Simulation summary

At the r²SCAN ΔSCF on r²SCAN+rVV10 geometries level, a W atom (in Cl4W; bonded to 4 Cl, and to O of the surface) of the adsorbed product of the step O-H* + WCl5 → O-WCl4* + HCl on hydroxylated α-Al2O3(0001), with 15.3 bridging OH per nm² (coverage 0.73 per nm²) (remark: not checked against measurements; the product may have lower forms; about the mean of a spin-split line; less sure for a transition metal in a compound) shows an initial-state part of BE(W 4f7/2) − BE(4f7/2 of W bonded to 6 F in WF₆ gas) of -4.67 eV.
According to r²SCAN ΔSCF on r²SCAN+rVV10 geometries, a W atom (bonded to 6 F, and to O of the surface) of intact adsorbed WF6 on bare (001) surface of monoclinic HfO₂ (adsorption density 0.95 nm⁻²) (remark: not checked against measurements; the surface is metastable, as it has a lower form; at best metastable, as a reacted form is lower; a bond of the surface opens; less sure for a transition metal in a compound) has an initial-state part of BE(W 4f7/2) − BE(4f7/2 of W bonded to 6 F in WF₆ gas) of -0.54 eV.